According to DD-PBE0 on HSE06 geometries, Al on Hf's site next to Y on Hf's site in monoclinic HfO2 (P21/c) (charge -1, spin 1/2, about C1 symmetry, nucleus: O with 3 Hf at 2.10 to 2.15 Å and 1 O at 2.17 Å, 2.17 Å from the atom with the most spin) (remark: this charge is never the stable one) has an isotropic ¹⁷O hyperfine coupling a of -68.5 MHz, an axial ¹⁷O hyperfine coupling b (A∥ = a + 2b) of -70.8 MHz, a quadrupole coupling eQVzz/h of ¹⁷O of -6.07 MHz and a net spin on the atom (in its Voronoi cell) of 0.429 electrons.